Computed values

amorphous In-Ga-Zn oxide (In:Ga:Zn = 3:1:1), O atom (bonded to 2 In, 1 Ga and 1 Zn; 2.74 Å from the defect) at interstitial H (charge -1; as a hydroxyl; nearest metals Ga at 2.5 Å, In at 2.6 Å, In at 2.7 Å, Zn at 2.8 Å and In at 2.8 Å)
functional: HSE06 on r²SCAN geometries
remark: such values missed their lab check; a learned potential made the glass; it may ionize in a larger cell; metals trap two of the electrons, and in HSE06 such forms are almost never as stable as charge +1
nuclear quadrupole coupling constant C_Q of ¹⁷O: -2.55 MHz

LiF(100), ligand transfer F* + SiH4 → H* + SiH3F, which hands H to a top Li atom (originally bonded to 5 F), 1.18 nm² cell
functional: r²SCAN+rVV10
remark: this method missed its lab check on barriers; no saddle was found; the product has a lower form
activation energy from the adsorbed state: 3.74 eV
highest overall barrier between any state and a later state, with the desorption step counted: 3.74 eV

Rh [Fm-3m], single B-step kink (close-packed step, triangular microfacet) on (111), using the kinked (17 19 9) surface without reconstruction, kink separation 12.0 Å, terraces of width 7.7 Å
functional: GGA-PBEsol
kink relaxation energy (unrelaxed minus relaxed): 16 meV
excess broken bonds per kink over a straight step (bond length ≤ 3.20 Å): 1

ZrN (zirconium nitride) [Fm-3m], pure shear stress on the (111) plane in the [-1-12] direction
functional: RPBE
remark: not checked against measurements; in r2SCAN an instability sets in before the peak
engineering shear strain at peak shear stress: 21 %

Al(CH3)3* → Al(CH3)2* + CH3* over RhAl(110) terminated by Al and Rh, CH2CHCH2 precoverage 3.0 nm⁻², 1.01 nm² surface supercell
functional: RPBE//rev-vdW-DF2
remark: the barrier may be too high, as the path starts above the reactants' lowest state; the saddle has no imaginary mode on a rigid slab; the layer rearranges into a higher form than its reference, and a lower one may exist
ETS − E(separately adsorbed products): 1.54 eV
saddle-point energy with respect to the gaseous reactant: 1.28 eV

BiSbTe3 [P2/m], Pt on the Sb site, chemically ordered alloy
functional: DD-RSH-CAM
nearest-neighbour Pt–Te distance, charge state +1: 2.72 Å
off-center displacement of Pt (charge state +1): 0.28 Å
nearest-neighbour Pt–Te distance, charge state -1: 2.65 Å
off-center displacement of Pt (charge state -1): 0.28 Å

IrSi (iridium silicide) [Pnma], P at an interstitial site, energetically most favorable site, P dislodges Si and takes its place, 6 Ir and 2 Si around P, host Si moved off regular sites
functional: r2SCAN meta-GGA
shortest phosphorus-iridium distance: 2.31 Å
shortest phosphorus-silicon distance: 2.68 Å
d(P–V_Si) with the vacancy at the nearest ideal Si site: 0.09 Å

(Mg, W)-codoped AlN in the rocksalt structure (37.5% and 12.5% of cation sites, respectively), fully relaxed Al24Mg18W6N48 supercell, one special quasi-random structure
functional: GGA-PBEsol
remark: not checked against measurements
a-axis length: 4.201 Å